Computed values

The reaction MoCl5 → MoCl4* + Cl* at a full inhibitor layer of (dimethylamino)trimethylsilane (bound by SiMe3(NMe2) → SiC5H14N* + ½ H2; 2.0 per nm²) on Rh(111) (clean surface) (0.99 nm² periodic slab model) was studied in optB88-vdW//r²SCAN+rVV10 (remark: not checked against measurements; its electronic state is in doubt; r2SCAN+rVV10's magnetism here may be an artefact; the inhibitors move aside, over an unknown barrier), where its reaction energy (from the separated reactants to the adsorbed products) equals -3.05 eV.